Calculations on COH(a) → OH(a) + C(a) on the ruthenium (10-11) surface with optB88-vdW//rev-vdW-DF2 (remark: the same calculation in rev-vdW-DF2 missed its lab check) yield an activation barrier from the adsorbed reactant of 1.01 eV.